SevenNet-0 (machine-learned potential) run on KNi2Se2 (space group I4/mmm) finished: heat of formation = -0.54 eV/atom
PBEsol run on Ta2TiC3 (001) (space group Immm), 9.3 Å thick layer finished: electron work function = 4.15 eV